First-principles data

LaPdSn (P-62m, No. 189), (21-31)-oriented surface by DFT (r2SCAN) → surface energy 1.05 J/m²
Hf3NbN4 (R-3m, No. 166) by DFT (r2SCAN) → density 12.49 g/cm³, energy above competing phases 72 meV/atom, cohesive energy 7.33 eV/atom, states at Fermi level 0.34 per eV per atom
Hf4IrTl (P4/mmm) by r²SCAN, for the best-conducting or the mean polarisation (remark: above a zero of ε1 at 1.18 eV that is too damped to count) → energy of the lowest plasmon for the best-conducting or the mean polarisation 16.63 eV
NaP2 (C2/m, No. 12) by AMSET without the carriers' screening of phonons (r²SCAN's bands fitted to HSE06's, with spin-orbit coupling) → mobility of holes at 600 K by AMSET 12 cm²/(V s), peak power factor with holes at 600 K by AMSET 5.3 μW/(cm K²), Seebeck coefficient with 10¹⁹ holes per cm³ at 600 K by AMSET 373 μV/K, peak figure of merit with holes at 600 K for an assumed lattice 0.27, mobility of holes at 600 K by AMSET along the second-best axis 14 cm²/(V s), rate at which polar phonons scatter holes in the pure crystal at 600 K 218.0 per ps
Co2Ge3 (C2/c, No. 15), (31-3)-oriented surface by DFT (r2SCAN) → work function 4.62 eV
Mn3WO6 (R-3, No. 148) by Boltzmann equation in r²SCAN+U (remark: without scattering by spins) → ratio of the best direction's lattice thermal conductivity to the worst's at 300 K by the Boltzmann equation in r2SCAN+U 1.16, lattice thermal conductivity in its worst direction at 300 K by the Boltzmann equation in r2SCAN+U 1.85 W/(m K), mean lattice thermal conductivity at 300 K by the Boltzmann equation in r2SCAN+U 2.04 W/(m K), mean lattice thermal conductivity in r2SCAN+U at 300 K in grains of 20 nm 1.42 W/(m K)
Hg2Mn3O8 (C2/m, No. 12), (110)-oriented surface by r²SCAN+U → surface energy 1.02 J/m²
Ca6ZrSe8 (Fm-3m, No. 225) by DFT (r2SCAN) → bulk modulus 46 GPa
Mg2Si5N8 (Cc, No. 9) by r²SCAN, from the elastic constants → longitudinal sound speed of a polycrystal 10.29 km/s, shear sound speed of a polycrystal 6.14 km/s, Debye temperature from the elastic constants 903 K
Ho3N2Se (P63/mmc, No. 194) by phonons alone in r²SCAN, at 300 K → mean free path of electrons at 300 K in r2SCAN 10.3 nm
orthorhombic Y2TiO5 (Pnma) by r²SCANh → net moment 0.00 μB per atom
Pd5Te6 (C2/m), (131) surface by DFT (r2SCAN) → work function 4.81 eV